Calculated properties

With DFT (PBE), we obtain for a neutral vacancy on the oxygen sublattice (site 2 of 4) in tetragonal ordered Hf0.25Zr0.75O2 [P-4m2] (pure-element reservoirs, 48-atom supercell) (remark: doubtful: it includes the strain energy of another functional's geometry) a defect formation energy of 5.99 eV.
Calculations on a neutral vacancy on the silicon sublattice in orthorhombic YAlSi [Cmcm] (pure-element reservoirs, 36-atom supercell) with DFT (PBE) yield a defect formation energy of 1.47 eV.
Calculations on a neutral Al vacancy (next to 2 As, 1 P and 1 Sb) in GaAl3PSbAs2 [Amm2] (32-atom cell, from the pure elements) with PBEsol+D3 (remark: doubtful: it includes the strain energy of another functional's geometry) yield a defect formation energy of 3.13 eV.
Calculations on neutral antisite zinc on the magnesium sublattice (site 2 of 3) in orthorhombic ordered Mg0.75Zn0.25F2 [Pmmm] (pure-element reservoirs, 36-atom supercell) with DFT (PBE) yield a defect formation energy of 3.68 eV.